1. RbHgScF6 (P312): SOGGA (remark: doubtful: it includes the strain energy of another functional's geometry) ΔHf -2.82 eV per atom
2. BaTiAs2O8 (C2/m, no. 12): HSE06 ΔHf -2.19 eV per atom
3. MgCdZn5Se7 (R3m, no. 160): HSE06 (remark: doubtful: it includes the strain energy of another functional's geometry) ΔHf -0.92 eV per atom
4. Cd2HgZn2S5 (R3m, no. 160): GAM ΔHf -0.45 eV per atom
5. InGa2AlSb4 (R3m, no. 160): r2SCAN+rVV10 ΔHf -0.20 eV per atom
6. La2ScGa2 (Immm, no. 71): r2SCAN+SOC ΔHf -0.53 eV per atom
7. PtAu2Al (I4/mcm, no. 140): PBEsol ΔHf -0.39 eV per atom
8. Pb2AlNbO6 (Fm-3m, no. 225): HSE06 ΔHf -2.16 eV per atom